First-principles data

DFT-HSE06 predicts that Ca2BrCl7 (P1) (remark: doubtful: it includes the strain energy of another functional's geometry) has an energy relative to the composition-weighted average of CaCl4 and CaBr4 in their P-1 forms of 20.76 meV/atom.